Calculated properties

At the PBEsol level, cubic Ru₅Ni₃ (Im3̄m) (remark: without LO-TO splitting) shows a highest-frequency Γ mode without LO–TO splitting of 257 cm⁻¹.

At the r²SCAN level, Zr3InN2 (P63/mmc) (at 8 GPa) shows a volume per atom of 15.0 Å³ per atom.

At the PBEsol level, orthorhombic FeCoB₂ (Amm2) (+1% biaxial strain in the (100) plane) shows a calculated E_gap of 0.00 eV.

At the PBEsol level, orthorhombic Sc₂MnNi₃ (Cmmm) (+0.8% uniaxial strain along [001]) shows a volume per atom of 14.0 Å³ per atom.

At the EAM (force field) level, cubic W₄Ta₃Mo₉ (Pm3̄m) (+1.6% biaxial strain in the (110) plane) shows a volume per atom of 16.4 Å³ per atom.

According to PET-MAD-S 1.6 (machine-learned potential), cubic KHgH₃ (Pm3̄m) has a modulus of rigidity (Hill average) of 22.98 GPa, an isotropic Young's modulus in the Voigt–Reuss–Hill (VRH) scheme of 59.55 GPa, an elastic stiffness c11 of 67.09 GPa, an elastic stiffness c12 of 39.36 GPa, an elastic stiffness c44 of 32.23 GPa and a Poisson's ratio ν_H in the Hill approximation of 0.296.

At the PBEsol level, Tl4Sb3PS4 (Cm) shows an E_f of -0.13 eV/atom.

At the PBEsol level, trigonal Nb₃Cr₃C₂N₄ (P3m1) shows a calculated E_gap of 0.00 eV.

According to HSE06, orthorhombic PuGe (Pnma) (+0.5% biaxial strain in the (100) plane) has a calculated E_gap of 0.00 eV.

According to MACE-MPA-0+D3(BJ) (machine-learned potential), triclinic C₂H₆N₁₀S₂ (P1̄) has a lowest Γ-point phonon frequency excluding acoustic modes (imaginary reported as negative) of 80.50 cm⁻¹.

According to MACE-MPA-0 (machine-learned potential), orthorhombic AlWTiHf₂N₅ (Imm2) has an E_f of -1.25 eV/atom.

At the PBEsol level, monoclinic gadolinium titanate (Gd₂Ti₂O₇) (C2/m) shows a lattice parameter a of 6.831 Å, a cell parameter along the b axis of 9.430 Å, a unit cell dimension c of 5.218 Å, a calculated density of 5.260 g/cc, an average nearest-neighbour interatomic distance of 1.905 Å and a conventional-cell β of 101.2 degrees. Experimentally, Gd2Ti2O7 (Fd-3m) has a density of 6660 kg/m³.